DFT results

1. quartz (silica) [No. 154], N–Cu defect pair (N$_{\mathrm{O}}$–Cu$_{\mathrm{i}}$), charge -1, spin 1/2, about C1 symmetry, nucleus: N with 2 Si at 1.64 Å and 1 Cu at 1.90 Å, part of the defect, 1.9 Å from the atom with the most spin: PBEsol on HSE06 geometries (remark: this charge is never the stable one) isotropic hyperfine parameter A$_{iso}$ of ¹⁴N 16.0 MHz, nitrogen-14 anisotropic hyperfine parameter (A∥ − a)/2 2.08 MHz, ¹⁴N nuclear quadrupole coupling constant -1.45 MHz, Voronoi atomic spin population ρ 0.041 electrons
2. Si(001) with an overlayer of SiO$_2$ (model 4), O atom (bonded to 2 Si at 1.63 to 1.64 Å with an angle of 138°; 3.4 Å from the defect's centre; 0.1 Å into the Si from the interface) at a Si dangling bond (backed by three Si, a centre of the Pb family) (charge -1; 1.1 Å into the Si from the interface) in a stack: r2SCAN ΔSCF on HSE06 geometries (remark: atoms' shifts narrowly missed their lab check; one small model of the interface; includes this model's interface dipole) O 1s BE shift (reference: mean peak position inside the amorphous SiO$_2$, defect absent) -1.79 eV
3. sapphire (alumina), vacancy–H defect pair (V$_{\mathrm{Al}}$–H$_{\mathrm{i}}$), charge -2, C1 symmetry, local vibrational mode: the highest of 3, mainly a stretch of O-H: HSE06 at r2SCAN's lattice harmonic vibrational wavenumber 3472 cm⁻¹
4. a-InGaZnO$_4$ functionalized with OH at 6.9 groups/nm², C atom (bonded to 2 H and C, and to Ga of the surface) of intact adsorbed C2H4, surface coverage 0.86 nm⁻²: PBEsol ΔSCF on r2SCAN+rVV10 geometries (remark: not checked against measurements; one small patch, and a learned potential made the glass; the surface is metastable, as it has a lower form; a bond of the surface opens) ΔE$_B$(C 1s) relative to C coordinated by 2 H and one C in C$_2$H$_4$ gas -2.19 eV
5. adlayer of acac on Ir(111), 1.03 nm² cell, acac: acetylacetonate: RPBE//rev-vdW-DF2 (remark: not checked against measurements) E$_f$/adsorbate (mean) at 1.0 per nm², gas references CH$_4$, H$_2$O and H$_2$ 6.63 eV, E$_f$/adsorbate (mean) at 1.9 per nm², gas references CH$_4$, H$_2$O and H$_2$ 6.70 eV, E$_f$/adsorbate (mean) at 2.9 per nm², gas references CH$_4$, H$_2$O and H$_2$ 7.12 eV, E$_f$/adsorbate (mean) at 3.9 per nm², gas references CH$_4$, H$_2$O and H$_2$ 7.62 eV
6. gaseous SiCl3(OtBu)⁻, doublet, anion of: (tert-butoxy)trichlorosilane: ωB97X-D3(BJ) maximum Hirshfeld spin population ρ$_s$(Cl) 0.19, Hirshfeld spin population of the tert-butoxy group 0.05
7. isolated La⁰–Os⁰ atom pair, lowest state found, impact parameter b = 0, vs. E$_{cm}$: scalar-relativistic Hartree-Fock (remark: not checked against measurements; lacks spin-orbit coupling, which matters here) closest-approach distance at 3 eV 1.889 Å, closest-approach distance at 10 eV 1.694 Å, closest-approach distance at 30 eV 1.493 Å, closest-approach distance at 100 eV 1.249 Å, closest-approach distance at 300 eV 1.019 Å
8. GaMe3 adsorbed on bare hexagonal La2O3(0001), adsorbed without dissociation, 0.83/nm²: r2SCAN+rVV10 surface deformation energy 0.14 eV, adsorbate deformation energy 0.36 eV, interaction energy (E$_{int}$) of the distorted fragments, adsorbate and surface -2.35 eV, nonlocal dispersion contribution to the adsorption energy -0.43 eV
9. hydrogen-terminated Si(001)-2×1 surface, in-plane strain +3.0% (positive = tensile), reaction H* + H* → H2(g) (recombinative desorption) at neighbouring atoms of two dimers in one row (Si-H and Si-H), 2.51 nm² supercell: transition-state theory on r2SCAN+rVV10 (remark: this method missed its lab check on barriers) log k (base 10, s⁻¹), 400 °C -3.3, log k (base 10, s⁻¹), 600 °C 0.6, log k (base 10, s⁻¹), 800 °C 3.1, log k (base 10, s⁻¹), 1000 °C 4.8
10. reaction RuO(Cp)* → RuO* + (Cp)* on Ru(10-15): harmonic transition-state theory on optB88-vdW//rev-vdW-DF2 (remark: the same calculation in rev-vdW-DF2 missed its lab check on barriers; the barrier may be too low, as DFT didn't follow the whole path) log10(k$_f$/s⁻¹) at 200 °C 10.3, log10(k$_f$/s⁻¹) at 300 °C 10.8, log10(k$_f$/s⁻¹) at 400 °C 11.1, base-10 logarithm of the per-site reverse rate constant in s⁻¹ at 300 °C and unit coverages 7.4
11. gas-phase reaction In(OiPr)3 + H2O → In(OH)(OiPr)2 + iPrOH: CCSD(T)//PBE0-D3(BJ) (remark: not checked against measurements) ΔH$_{rxn}$ at 298 K 10.1 kJ mol⁻¹
12. model Ru native oxide: disordered RuO$_2$ overlayer on Ru(0001), 3.8 OH per nm², inhibitor layer of acetic acid (bound by AcOH + OH* → C2H3O2* + H2O), 1.57 nm² surface unit cell, packing density 0.6 molecules/nm²: r2SCAN+rVV10 (remark: one patch of a glass that a learned potential made; sensitive to the site) van der Waals surface coverage 0.11, maximum gap diameter, d$_{max}$ 11.2 Å, mean h$_{top}$ of the molecules, measured from the surface 2.1 Å
13. NH$_2$/NH-terminated amorphous Si$_3$N$_4$ (4.3 NH$_2$/nm², 4.3 NH/nm²), reaction [C4H7O2]* + MoO2Cl2 → Cl* + [C4H7O2]MoO2Cl at a full inhibitor layer of butanoic acid (bound by nPrCOOH + NH2* → C4H7O2* + NH3; 4.3 per nm²), less one molecule per cell,, 1.16 nm² periodic slab, gas held at 10 Pa: transition-state theory on rev-vdW-DF2//r2SCAN+rVV10 (remark: not checked against measurements; an unconfirmed saddle; its edge-sharing tetrahedra may be unusually reactive; one patch of a glass that a learned potential made; the slab has a lower form; with estimated vibrations) log10 of the site-normalised net rate (s⁻¹) at 250 °C, parallel reactions not considered -9.9, log10 of the site-normalised net rate (s⁻¹) at 400 °C, parallel reactions not considered -7.8, log10 of the site-normalised net rate (s⁻¹) at 550 °C, parallel reactions not considered -6.5
14. lanthanum disilicide (LaSi$_2$) [No. 141], La self-interstitial (La$_{\mathrm{i}}$), lowest-energy non-dumbbell interstitial found, in an open site: r2SCAN + dilute-defect thermodynamics with r2SCAN vibrations (remark: not checked against measurements) log10 of the equilibrium defect concentration per lattice site at 400 °C in the stoichiometric crystal -55.4, log10 of the equilibrium defect concentration per lattice site at 400 °C with 0.2 at.% excess La -48.2, log10 of the equilibrium defect concentration per lattice site at 400 °C with 0.2 at.% excess Si -58.9
15. hydrogen-passivated silicon (110) surface outside the reaction site, reaction Cl* + H* → HCl(g) (recombinative desorption) at two top atoms that surface each other across a trough (Ge-Cl and Ge-H), 1.25 nm² supercell: rev-vdW-DF2//r2SCAN+rVV10 (remark: not checked against measurements) reaction energy to the separated products 2.29 eV
16. ZrO$_2$:Ti (Pca2₁, Ti on 6.25% of cation sites), coherent with the (001) plane of the polar phase at -2% biaxial strain, in its own most stable orientation, one SQS supercell (Zr$_{30}$Ti$_2$O$_{64}$): r2SCAN+rVV10 (remark: not checked against measurements) pseudocubic short-axis length 4.940 Å, intermediate axis length of the pseudocubic unit cell 5.159 Å, maximum pseudocubic lattice parameter 5.280 Å
17. amorphous In-Zn oxide (In:Zn = 1:3), O atom (bonded to 1 In and 3 Zn at 1.95 to 2.25 Å), defect-free, quenched sample 2: HSE06 on r2SCAN geometries (remark: such values missed their lab check; a learned potential made the glass) C_Q(¹⁷O) -1.41 MHz
18. baddeleyite (zirconia), F interstitial defect (F$_{\mathrm{i}}$), M$_{tot}$ = 2 μ_B at q = +1, M$_{tot}$ = 1 μ_B at q = 0, metastable state at q = +1: DD-r2SCAN (remark: the same atoms are lower as another defect; the host also self-traps holes; such values missed their lab check) E$_{abs}$ for hole photoemission to the valence band from q = +1 (vertical) 1.96 eV
19. AlPt$_2$ [No. 62]: r2SCAN+rVV10//rev-vdW-DF2 enthalpy of formation at 298 K (harmonic approximation) -0.886 eV atom⁻¹
20. diamond (carbon), vacancy–H defect pair (V$_{\mathrm{C}}$–H$_{\mathrm{i}}$), charge -1, C3v symmetry, local vibrational mode: the highest of 2, mainly a stretch of C-H: r2SCAN fraction of the mode's kinetic energy localized on the defect's H atom 0.93, kinetic energy distribution (KED) fraction for one carbon atom 1.07 Å from the defect's hydrogen 0.07, angle between ⟨111⟩ and the displacement of the defect H atom 0 deg
21. F-for-O substitution in amorphous In-Ga oxide with 1 In to every 5 Ga, at an O site with original bond lengths of 1.82 and 1.85 Å (Ga–O) and 2.13 Å (In–O): HSE06 (relaxed in HSE06) (remark: a learned potential made the glass; not checked against measurements; one site in one model) reaction energy for filling the oxygen vacancy with ½F$_2$ (charge state 0 → +1, Fermi level at the CBM, negative if favorable) -3.89 eV, reaction energy for filling the oxygen vacancy with ½F$_2$ (charge state +2 → +1, Fermi level at the CBM, negative if favorable) -5.83 eV
22. reaction 2 Ru(s) + Si2H6(g) → 2 RuSi(s) + 3 H2(g): r2SCAN+rVV10//rev-vdW-DF2 (remark: not checked against measurements) ΔE$_{el}$ for the reaction -3.13 eV, reaction free energy at 200 °C with each gas at 1 bar -4.13 eV, reaction free energy at 300 °C with each gas at 1 bar -4.31 eV, reaction free energy at 400 °C with each gas at 1 bar -4.50 eV
23. gaseous SiFCl⁻, doublet, anion of: chlorofluorosilylene: ωB97X-D3(BJ) zero-point energy 0.080 eV
24. missing O atom near the interface of amorphous HfO$_2$ with amorphous InGaZn$_4$O$_7$, distance to interface 2 = 2.9 Å, in a-InGaZn$_4$O$_7$, nearest neighbors 1 × Ga, 3 × Zn: HSE06 (remark: one site in one model; one charge is only metastable; the glass itself may hold the carrier; a lower structure may be missing; this method missed its lab check) ε(+2/0) − E$_{VBM}$, a-HfO$_2$ 3.03 eV, thermodynamic transition level (+2/0), energy below the conduction band minimum of amorphous HfO$_2$ 2.52 eV